DFT results

Hg₃Cu₆As₄S₁₂ [R3], fluorine-on-sulfur substitution, 9b lattice site, (x, y, z) = (0.11, 0.34, 0.72), growth limit where this defect forms most easily by r²SCAN with HSE06 band edges -> energy of defect formation with the Fermi level at the gap centre 0.70 eV
TiIrP [Pnma], (210) surface, ending in P over Ti by r2SCAN -> work function Φ 4.4 eV
Mo0.943W0.057Se2 [R3m], random alloy by HSE06 -> E_c(k ≈ (0.33, 0.33, 0.25)) − E_VBM 1.51 eV
SnPO₃F [P2₁/c], interstitial hydrogen atom, Δμ at the growth limit of lowest defect ΔH_f by r²SCAN+rVV10 with HSE06 band edges -> charge-state +1 formation energy (E_F at the VB maximum) -0.30 eV, charge-state -1 formation energy (E_F at the VB maximum) 3.70 eV
olivine-type Ca₂SiS₄, interstitial hydrogen atom, Δμ at the growth limit of lowest defect ΔH_f by r²SCAN with HSE06 band edges -> energy of defect formation with the Fermi level at the gap centre 1.78 eV
Ta₄Sr₅O₁₅ [P-3c1] by r2SCAN -> energy above the convex hull 0.0 meV per atom, E_coh per atom 6.80 eV per atom, crystal density 7.27 g/cm^3, heat of formation with spin-orbit effects included -3.326 eV per atom
2H-SiC [P6₃mc], carbon self-interstitial by HSE06 -> (2+/+) defect level above the top of the valence band 0.77 eV, (2+/+) defect level below the bottom of the conduction band 2.39 eV, (+/0) defect level above the top of the valence band 1.43 eV, (+/0) defect level below the bottom of the conduction band 1.73 eV, (0/-) defect level above the top of the valence band 2.60 eV, (0/-) defect level below the bottom of the conduction band 0.56 eV
MoIn₂O₆ [P4₂/mnm], missing molybdenum atom, Δμ at the growth limit of lowest defect ΔH_f by r²SCAN with HSE06 band edges (remark: further charges may be stable) -> charge-state +4 formation energy (E_F at the VB maximum) 4.33 eV, charge-state +3 formation energy (E_F at the VB maximum) 4.91 eV, charge-state +2 formation energy (E_F at the VB maximum) 6.28 eV, charge-state +1 formation energy (E_F at the VB maximum) 7.16 eV, charge-state 0 formation energy (E_F at the VB maximum) 8.49 eV, charge-state -1 formation energy (E_F at the VB maximum) 10.42 eV
Ba4P2O [Cmce], (110) surface, ending in Ba over Ba and P, from the bulk band edges by HSE06 -> electron affinity χ 1.0 eV
In₂BaO₄ [P2₁/m], nitrogen-on-oxygen substitution, Wyckoff 2e, x = 0.15, y = 0.25, z = 0.07 by r²SCAN with HSE06 band edges (remark: further charges may be stable) -> (3+/0) defect level above the top of the valence band 1.18 eV, (3+/0) defect level below the bottom of the conduction band 2.52 eV, (0/-) defect level above the top of the valence band 1.81 eV, (0/-) defect level below the bottom of the conduction band 1.90 eV
KS₆Br [P-1] by r²SCAN+rVV10 -> exfoliation energy per unit area 10.7 meV/Å², exfoliation energy per atom 26 meV per atom, exfoliation energy for a more favorable stacking order 13.9 meV/Å², ionization potential of the 2D sheet 6.05 eV
ordered ZnTe₀.₁₂₅Se₀.₈₇₅ [F-43m], (100) face, terminated by a half layer of Zn, with TeSe₃ beneath, from the bulk band edges by HSE06 -> ionisation energy 5.7 eV
GaAs, Mn migration by the interstitial mechanism, zinc-blende, charge +1, unpaired electrons: 4 by HSE06 -> E_mig for diffusion in three dimensions 0.33 eV
IrMo₂Ti₈ [C2/m], neutral missing iridium atom, Ir-rich by r2SCAN -> energy of formation with atoms fixed at their unrelaxed positions 5.47 eV, change in net magnetic moment 0.0 μB
Y₄La₃S₈ [C2/m], (110) face, terminated by 4 S, with LaY₃ beneath by r2SCAN -> work function Φ 5.5 eV
C10H10N2S6Zn [C2/c] by r²SCAN+rVV10 with HSE06 band edges -> n-type doping limit below the CBM 0.70 eV
Ca5Ag2Ga [I4/mcm], (101) surface, ending in half a plane of Ca over Ca and Ag by r2SCAN -> out-of-plane displacement of outer calcium atoms (positive away from the slab centre) -0.15 Å
monoclinic HfO₂ [P2₁/c], niobium-on-hafnium substitution adjacent to an yttrium-on-hafnium substitution by r2SCAN -> (0/-) defect level above the top of the valence band 3.40 eV, (-/2-) defect level above the top of the valence band 4.00 eV
In₂BaP₂ [P6₃/mmc], (0001) face, terminated by a half layer of Ba, with P beneath by r²SCAN+rVV10 (remark: The ionisation energy lies outside the usual range, so it may be wrong) -> surface energy per unit area 1.1 J m-2
SnBa₂ [Pnma], (100) face, Ba-terminated, with Ba and 2 Sn beneath, from the bulk band edges by r2SCAN -> electron affinity χ 1.7 eV
Bi2Te2O7 [C2/m], (010) surface, ending in Bi over 2 O by r2SCAN -> out-of-plane displacement of outer bismuth atoms (positive away from the slab centre) -0.19 Å
In₄PdSr [Cmcm], (100) face, In4PdSr-terminated, with In4PdSr beneath by r2SCAN -> mean tensile surface stress (τ_11 + τ_22)/2 1.2 N/m
SiAsTe₃ [R-3], antimony-on-tellurium substitution, Δμ at the growth limit of lowest defect ΔH_f by r²SCAN+rVV10 with HSE06 band edges -> charge-state 0 formation energy (E_F at the VB maximum) 1.08 eV, charge-state -1 formation energy (E_F at the VB maximum) 1.08 eV
Sr3ZnNb2O9 [P-3m1], (01-11) surface, ending in ZnNb2O6 over Sr3O3, from the bulk band edges by HSE06 -> ionisation energy 6.9 eV
wurtzite AlN [P63mc], Ca on Al's site next to Ga on Al's site by r2SCAN -> E_rel (lowest found at r = 4.37 Å, q = -1, zero at the nearest pair) -0.05 eV
Pt₂YGe₂ [P4/nmm], (100) face, Pt2YGe2-terminated, with Pt2YGe2 beneath by r2SCAN -> work function Φ 4.2 eV
InP, zinc-on-indium substitution adjacent to a missing indium atom by HSE06 (remark: Zn_In–v_In(0) can rearrange into a lower defect; the host may rearrange around Zn_In–v_In(0); Zn_In–v_In can rearrange into a lower defect; shallow levels aren't counted) -> highest stable charge state 0 e
Ti₀.₇₅Mn₀.₂₅B₂ [P6/mmm], randomly substituted solid solution by r2SCAN -> average sphere-integrated spin moment magnitude per Mn atom 3.04 μB
ordered Hf₀.₅Zr₀.₅O₂ [Pc], aluminum-on-hafnium substitution adjacent to an aluminum-on-hafnium substitution, chemically ordered alloy by PBE0 -> complex binding energy for Al_Hf⁻ + Al_Hf⁻ ⇌ (Al_Hf-Al_Hf)²⁻ (> 0 is attractive) 0.13 eV
SnAuCa [Imm2], (001) face, Ca-terminated, with 2 Au beneath and, on the other side, Ca-terminated, with 2 Sn beneath by r2SCAN -> mean E_surf 0.90 J m-2, isotropic part of the mean tensile surface stress 0.5 N/m
Sr4PtO6 [R-3c], (01-12) surface, ending in half a plane of Sr over O, from the bulk band edges by r2SCAN -> electron affinity χ -0.8 eV
ZnInSbF6 [P3] by r²SCAN+rVV10 -> volume per atom 16 Å³ per atom